DFT results

We ran DFT (r2SCAN) on a (10-10)-oriented surface of TaMo5 [No. 164] (film 3.9 angstroms in thickness) and found that its mean NN distance is 2.447 Å, its slab thickness between the outermost nuclei is 2.256 Å and its shortest interatomic distance is 2.318 Å.

We ran HISS on Zn replacing Al (8-fold site) in NbCo2Al3 [No. 123] (sublattice concentration 1/12) and found that its average DOS within approximately ±0.4 eV of the Fermi level is 0.227 states/eV per atom.

When As substituting for O (site 3 of 4) in CaGa4O7 [C2/c] (1 in 14) is calculated with DFT (r2SCAN), the total magnetization of the cell is 1 Bohr magnetons and the largest local spin magnetic moment μ_spin is 0.397 Bohr magnetons.

We ran DFT (PBEsol) on Te replacing P in Ba5SbP2 [No. 69] (sublattice concentration 1/8) and found that its substitution energy is -0.42 eV.